DFT results

Calculations on ReMo3S5Se3 [Pm] with r2SCAN (remark: doubtful: it includes the strain energy of another functional's geometry) yield a formation energy of -0.72 eV per atom.
Calculations on a Sb(S) center in a sheet of ordered InSe0.5S0.5 (25% Sb doping) with RPBE yield an ionization potential of 5.52 eV.
Calculations on a two-dimensional structure of AlAuSe2 [Pmn2_1] (thickness of 3 layers) with PBE+D3 (remark: doubtful) yield an electron affinity of 4.69 eV.
With PBEsol, we obtain for Zr3Au2CuCs3N6 [C222] a mean distance from Au to its 4 nearest neighbours of 2.262 Å.
Calculations on a two-dimensional structure of GeP [C2/m] (thickness of 2 layers) with PBE+D3(BJ) yield an electron affinity of 4.21 eV.
Calculations on a (010) slab of NbTa2CN2 [Amm2] (slab thickness = 4.6 Å) with r2SCAN (remark: doubtful: it includes the strain energy of another functional's geometry) yield a surface energy of 3.42 J/m².
Calculations on IrLaSi3 [I4mm] with r2SCAN+D3(BJ) yield a density of states within about 0.4 eV of the Fermi level of 0.294 states/eV per atom.
With LDA, we obtain for a (001) slab of CuAl2 [P2/m] (slab thickness = 13.2 Å) (remark: doubtful: it includes the strain energy of another functional's geometry) a surface energy of 1.15 J/m².